Calculated properties

(2×1) Si0.5Ge0.5(100) with one fluorine atom chemisorbed on each atom of the surface dimers, etch step H(g) → H (on the site's neighbour Si), with the surface's Si-Si parted (the first reaction of H• near the Si-Si back bond of (*Ge)(*GeF)(*Si)SiF), near the site: one Si that starts bonded to Si at 2.35, Si at 2.36, Si at 2.37 and Ge at 2.40 Å, 1.22 nm² cell
functional: HSE06-D3(BJ)//r2SCAN+rVV10
remark: not checked against measurements; one random arrangement of the alloy
ΔE (separated reactants → product): -0.95 eV

clean InAs(111)B-2×2, reaction In(CH3)3(g) → In(CH3)2* + CH3* (dissociative adsorption) at two atoms of one trimer (bare As and bare As), 1.92 nm² cell
functional: HSE06-D3(BJ)//r2SCAN+rVV10
remark: not checked against measurements; other bonds change too
reaction energy ΔE, separated reactants → product: -0.66 eV

bare C-type (bixbyite) Y2O3(111), etch step PF3(g) → F (on 3 Y) + PF2 (on 1 O and 1 Y) (PF3 breaking its P-F bond), computational cell spanning 1.94 nm² in the surface plane
functional: RPBE//r2SCAN+rVV10
remark: not checked against measurements
ΔE (separated reactants → product): -2.15 eV

the reaction Al(acac)* → Al* + acac* on Al/Cu-terminated θ-CuAl2(101), acac: acetylacetonate
functional: RPBE//rev-vdW-DF2
remark: this method puts whole depositions too far uphill
ΔrE for separately adsorbed species: -0.15 eV

reaction cyclo[CH(SiI3)CHCHCHCH]* → (Cp)* + SiI3* on Si-terminated Mo5Si3(110)
functional: rev-vdW-DF2
remark: not checked against measurements
ΔrE for separately adsorbed species: -0.73 eV

AlN (10-10) surface, OH:Al = 1:1 and H:N = 1:1 in the top layer, OH on Al and H on N, reaction O-H* + Ti(NMe2)4 → O-Ti(NMe2)3* + HNMe2 (first ligand exchange), cell cross-section 0.93 nm² parallel to the surface
functional: r2SCAN+rVV10
remark: not checked against measurements; other bonds change too
ΔE_rxn from the separated reactants to the separated products: -1.42 eV
E_rxn with the gaseous product still adsorbed, relative to the separated reactants: -1.48 eV
E_des of the gaseous product: 0.06 eV

amorphous-phase Y2Si2O7, reaction Si-O + HF → Si-F + H-O of one molecule with one Si-O bond, mean from a sample of 2 typical bonds
functional: rev-vdW-DF2 on r2SCAN+rVV10 geometries
remark: the same calculation in r2SCAN+rVV10 missed its lab check on reaction energies; a learned potential made the glass; the search is unsure in glasses with a metal; many such bonds gave no path
energy of reaction from the separated gas molecule and glass, negative when energetically favored: 0.55 eV

Si2H6* → 2 SiH3* over Cl-covered, Si-terminated NiSi2(111) at an Cl density of 9.5 nm⁻², 1.15 nm² of surface per periodic cell
functional: optB88-vdW//rev-vdW-DF2
remark: not checked against measurements; the surface itself rearranges; the layer rearranges into a higher form than its reference, and a lower one may exist
ΔrE for separately adsorbed species: 1.01 eV